Ti3CuAl2 [P2/m], Co_Cu defect, 1 in 4 by HSE06 hybrid DFT -> energy of substitution 0.40 eV
scheelite-type zirconium silicate, Sb_Zr defect, 1 in 4 by r2SCAN meta-GGA -> energy of substitution 8.69 eV
Ta2W3S5Se5 [Cm], P substituting for Se (site 1 of 5), 1 in 15 by optB86b-vdW (remark: doubtful: it includes the strain energy of another functional's geometry) -> energy of substitution 1.20 eV
Hf3AlN [Cmcm], Ag_Hf defect (14-fold site), 1 in 18 by r2SCAN+rVV10 -> energy of substitution 2.93 eV